Task: estimate the G0W0 with the Bethe-Salpeter equation (from r2SCAN) result for cubic Na3LaO3 (No. 221).
Answer: theoretical optical gap E_opt from G_0W_0 plus the Bethe-Salpeter equation 2.37 eV, lowest direct exciton energy (G0W0+BSE) 2.37 eV and theoretical exciton binding energy Eb accounted for in the optical band gap 0.38 eV

Q: What does Boltzmann equation in the hybrid HSE06 give for RbAgPS3 (C2/m)?
A: The relative weight of the Wigner coherence term in κ_lat at 300 K (BTE with the HSE06 hybrid functional) is 29.73 %, the HSE06 Boltzmann-transport lattice thermal conductivity anisotropy (highest/lowest direction) at 300 K is 3.56, the LTC in the most thermally resistive direction at 300 K from the phonon Boltzmann equation at the HSE06 level is 0.22 W/(m K), the mean relative phonon linewidth at 300 K (BTE, HSE06) is 7.49 % and the HSE06 lattice thermal conductivity κ_lat at 300 K, averaged over x, y and z is 0.431 W/(m K).